Computed values

formula; symmetry; system; method; result
3C-SiC; F-43m; I on C's site; HSE; "closest iodine–silicon distance, charge state +2 2.42 Å; I dopant offset from the lattice site at q = +2 0.03 Å; closest iodine–silicon distance, charge state +1 2.44 Å; I dopant offset from the lattice site at q = +1 0.04 Å"
zinc-blende GeSi; No. 216; point defect I_Ge; HSE; "closest iodine–silicon distance, charge state -1 2.62 Å; I dopant offset from the lattice site at q = -1 0.12 Å"